DFT results

| crystal | case | functional | remark | BE(Hf 4f7/2) relative to E_vac of the surface prior to adsorption (single-line experimental calibration) [eV] |
|---|---|---|---|---|
| hydroxylated monoclinic HfO2(001), with 7.6 bridging OH per nm² | surface Hf atom (bonded to 6 O, and to O of the adsorbate; 1.0 Å below the adsorbate-free surface's top heavy atom) beside intact adsorbed hexafluoroacetylacetone (enol), coverage 0.95 per nm² | PBEsol ΔSCF on r²SCAN+rVV10 geometries | its lab check passed, but had no case like this; its calibration, in a metal, may not carry over; at best metastable, as a reacted form is lower; less sure for a transition metal in a compound | 20.99 |